Calculated properties

HSE06 on r²SCAN geometries gives the Ia-3 phase of In2O3 with bismuth incorporated at 3.12% of its indium sites (9.5×10²⁰ dopants per cm³) (periodic array of neutral dopants, site beside 6 O, at the undoped r2SCAN lattice, site symmetry -3, no spin-orbit coupling) (remark: not checked against measurements; another form is close in energy, and other methods may prefer it) a Bi p level centre in the conduction band, measured from the valence-band maximum of 5.89 eV, a bottom of the Bi p level in the conduction band (above the valence band edge) of 5.80 eV, a Bi p level top in the CB, measured from the VBM of 5.93 eV, a filling of the conduction-band Bi p level of 0.0 % and a share on Bi of the Bi p level in the conduction band of 32 %.